Calculated properties

Ti4SiN3 [P63/mmc]
functional: r2SCAN+DMFT at 600 K with no U on the anions
DMFT optical spectral weight below 0.5 eV relative to band theory: 97 %
T_vis of a 10 nm metal film from DMFT: 30 %
solar-weighted absorptance of a smooth, flat surface from dynamical mean-field theory: 36 %
α(5000 nm) from DMFT: 39.7 per μm
reflectivity at 5000 nm (DMFT): 92 %
PM-phase bandgap Eg in the DMFT calculation of optical spectra: 0.0 eV